Calculated properties

With DD-r2SCAN, we obtain for an oxygen divacancy in baddeleyite-type HfO2 (on the O site with 4 Hf neighbours at a mean 2.20 Å and the O site with 4 Hf neighbours at a mean 2.20 Å, net spin 0 μB at charge -2 and 1 μB at charge -3) (remark: the spin is unsure; a lower electronic state was found; the host also self-traps holes; such values missed their lab check) a vertical photoluminescence energy for hole capture at charge -3 of 5.53 eV.
Calculations on a gain peak (mostly the antisymmetric C-H stretch of CH3 bonded to O) in the infrared difference spectrum (after less before, reacting groups only, field normal to the surface, 20 cm-1 line width) of the step Si-H* + Si(nPr)(OMe)3 → Si-Si(nPr)(OMe)2* + MeOH on hydrogen-terminated silicon (100)-(2×1) with one hydrogen atom at each end of every dimer (1.2 nm² cell) with r2SCAN+rVV10 (remark: not checked against measurements; the product may have lower forms) yield an IR intensity increase ΔI per cell, as one line of the same peak height of 11 km/mol.
With RPBE//rev-vdW-DF2, we obtain for Al(dmap)Cl2* → AlCl2* + dmap* on the Al-terminated Ni2Al3(10-11) surface (dmap: 1-dimethylamino-2-propoxide) (remark: DFT didn't follow the whole path) an activation energy from the adsorbed reactant of 1.04 eV and a transition-state energy relative to the gas-phase reactant of 0.32 eV.
Calculations on SrHfO3 perovskite (1 In replacing Hf, 1 H interstitial, 8-f.u. cell) (lowest arrangement found, stress-free, space group P1, pseudocubic axes a ≤ b ≤ c, single domain at 0 K and fixed strain) with DFT-LDA (remark: the same calculation in r2SCAN+rVV10 missed its lab check) yield an average static dielectric constant of 25.5, an a-axis static dielectric constant of 22.8, a static dielectric constant along b of 24.2 and a static k value in the c direction of 29.5.
With r2SCAN meta-GGA, we obtain for Te solute atom at an Ru lattice site, coherent TB on (10-11), in hexagonal Ru (P63/mmc) a Bader charge of Te on the tighter site in the fault plane of 0.17 e, a distance from Te to its nearest atom, on the tighter site in the fault plane of 2.594 Å, a net atomic charge of Te from Bader analysis, far from the fault of 0.16 e, a nearest-neighbor distance of Te far from the fault of 2.706 Å and a relaxation volume Ω_rel in the bulk-like region distant from the fault of 6.2 Å^3.
With harmonic transition-state theory on optB88-vdW//rev-vdW-DF2, we obtain for the loss of one O atom from adsorbed MoO2Cl2 to the Mo(110) surface, leaving MoOCl2* and O*, at a CO precoverage of 7.1 per nm² (1.12 nm² cell) (remark: the same calculation in rev-vdW-DF2 missed its lab check on clean surfaces' barriers; may be too fast, as any rise to the separated fragments isn't counted) a log10 of the reactive sticking probability at 300 °C, assuming no blocking by the layer of 0.0.
Calculations on the AlF2I* → AlFI* + F* step on Al-terminated D0₂₃-ZrAl3(110) with rev-vdW-DF2 (remark: this method missed its lab check) yield an activation energy from the adsorbed reactant of 0.51 eV and a transition-state energy relative to the gas-phase reactant of -1.92 eV.
Calculations on Zn-site Sr in tetragonal Zn2SnO4 (P4122) (on the 4c site with 4 O neighbours at a mean 1.99 Å) with DD-RSH-CAM yield a highest stable charge state of 1 e and a minimum stable charge state of 0.00 e.
With HSE06 on r2SCAN geometries, we obtain for the O atom (of those within 4 Å) whose 1s level changes most at an O vacancy (charge 0) in amorphous Ga-Zn-O with Ga:Zn = 5:1 (remark: such values missed their lab check; a learned potential made the glass; some sites include a lasting rearrangement of the glass) a mean magnitude of the nuclear quadrupole coupling constant C_Q of ¹⁷O over the 7 sites bonded to 3 Ga of 5.12 MHz and a mean absolute nuclear quadrupole coupling constant C_Q of oxygen-17 across the 3 sites bonded to 3 gallium and 1 zinc neighbours of 2.18 MHz.
With ωB97M-V/SMD//B3LYP-D4, we obtain for the intermediate in the aqueous cleavage of the Si-O bond of Si(OH)3-OSi(OSiH3)3 (a cluster model of SiO2) by water (helped by H3PO4) (3 further explicit waters, etchant at 1 mol/L, associative path; at this point: adduct) a Wiberg bond order (WBO) of the silicon–oxygen bond to the leaving group of 0.60, an IAO atomic charge at the Si centre of 1.89 e and an intrinsic atomic orbital (IAO) charge of the departing oxygen of -1.02 e.
With HSE06 hybrid DFT, we obtain for the complex formed by Al-site Sc and Al-site Ti in wurtzite AlN (P63mc) (in its lowest form at each charge) (remark: not checked against measurements) a hydrostatic strain-induced shift in formation energy for charge state q = 0 at ΔV/V = -1.5% of 230 meV, a hydrostatic strain-induced shift in formation energy for charge state q = 0 at ΔV/V = +1.5% of -224 meV, a ΔE_form (-2% biaxial strain, (001) plane, q = 0) of 649 meV, a ΔE_form (+2% biaxial strain, (001) plane, q = 0) of -677 meV, a ΔE_form (-1% strain, uniaxial stress ∥ [100], q = 0, most stable orientation) of 108 meV and a ΔE_form (+1% strain, uniaxial stress ∥ [100], q = 0, most stable orientation) of -135 meV.
With rev-vdW-DF2, we obtain for SiH3N(CH3)2 adsorbed on Si-terminated Mo3Si(110) precovered with 7.4 Br per nm² (1.35 nm² cell) (remark: a rough estimate, and no saddle; the path's top lies elsewhere) a barrier to passage of the molecule through the surface layer, measured from the gas phase of 0.72 eV.